Simulation summary

formula & system & theory & result \\
\hline
water-solvated [InCl$_{3}$(H$_{2}$O)$_{3}$] complex & octahedral coordination, spin singlet & B3LYP-D4/C-PCM with 12 explicit outer waters & average In–Cl bond length 2.504 angstrom; mean In–O(water) bond distance 2.271 angstrom; number of H-bonds donated by the solute to the outer waters 6; number of solute–outer water hydrogen bonds with the solute as acceptor 6 \\
aqueous [InCl6]³⁻ & octahedral, singlet & B3LYP-D4/C-PCM with 12 explicit outer waters & average In–Cl bond length 2.583 angstrom; number of H-bonds donated by the solute to the outer waters 0.00; number of solute–outer water hydrogen bonds with the solute as acceptor 12 \\